First-principles data

defect chalcopyrite cobalt thiogallate
functional: HSE06
computed band gap: 3.10 eV

pyrite-type PtP2 (space group Pa-3)
functional: an optimally tuned hybrid with spin-orbit coupling
computed band gap: 1.48 eV

LiBeSb (space group P6₃mc)
functional: HSE06
computed band gap: 1.30 eV

Mg6NiRh5 (space group Immm)
functional: r2SCAN
computed band gap: 0.00 eV

Zn₃In₂Te₆ (space group C2)
functional: r2SCAN
computed band gap: 1.19 eV

Hf₂(CN₂)N₂ (space group P-3m1)
functional: HSE06
computed band gap: 3.54 eV

SrTb₂O₄ (space group Pnma)
functional: an optimally tuned hybrid
remark: 4f levels left out
computed band gap: 6.00 eV

Y₃AlO₆ (space group Pnnm)
functional: r2SCAN
computed band gap: 2.65 eV

Ca₁₀(PO₄)₆Se (space group P-3)
functional: r2SCAN
computed band gap: 4.19 eV

rutile-type zinc(II) fluoride
functional: r2SCAN
computed band gap: 4.28 eV
experiment: band gap 7.0 eV

Zr3GeO8 (space group I-42m)
functional: G0W0 with spin-orbit coupling
computed band gap: 6.15 eV

AgZn₂InS₄ (space group I-42m)
functional: r2SCAN
computed band gap: 1.52 eV
experiment: Ag0.5In0.5ZnS2 (alloy): optical gap 1.95 eV (solid solution of ZnS and AgInS2)

TlMgPO₄·6H₂O (space group Pmn2₁)
functional: an optimally tuned hybrid with spin-orbit coupling
computed band gap: 7.41 eV

AgZnGaS3 (space group Cm)
functional: HSE06
computed band gap: 1.88 eV

ScNbNi₂Ge₂ (space group R3m)
functional: HSE06
computed band gap: 0.83 eV

Hg2SnSiAs4 (space group I-4)
functional: HSE06
computed band gap: 0.00 eV